We ran LAK on Pb2ZrTiO6 (P4/mmm) (at 5 GPa) and found that its hole eff. mass (directional harmonic avg.) is 0.501 m_0. We ran PET-OMat-S (machine-learned potential) on MgAu2SiS4 (Pmn21) and found that its lowest zone-center optical phonon frequency (negative if imaginary) is 29.62 1/cm.